## TaZr2C2 [#15]
r2SCAN results
remark: with spin-orbit coupling
energy relative to the most stable decomposition products: 53 meV per atom

## Ir6Ba7O19 [#12]
r2SCAN results
net spin moment: 0.00 μ_B/atom

## half-Heusler BiPtSc, (100) surface plane
r2SCAN results
vacuum work function: 3.92 eV

## AlCdGd3S7 [#173]
Boltzmann equation in r2SCAN results
ratio of coherence conductivity κc to total lattice thermal conductivity κL at 300 K (BTE with the r2SCAN functional): 16.63 %
mean phonon Γ/ω (r2SCAN, 300 K): 2.7 %

## ZnInAsTe [R3m]
HSE06+D3 results
calculated band gap: 1.15 eV

## La2Pd2O7 [Fd-3m]
r2SCAN+rVV10 results
shear elastic modulus: 77 GPa
E-modulus: 203 GPa

## ordered Ga0.5Al0.5Sb [#122]
r2SCAN results
heat of formation: -0.25 eV atom⁻¹

## In4GeSe4 [#205]
r2SCAN+rVV10 results
remark: without LO-TO splitting
top zone-centre optical mode: 238 cm-1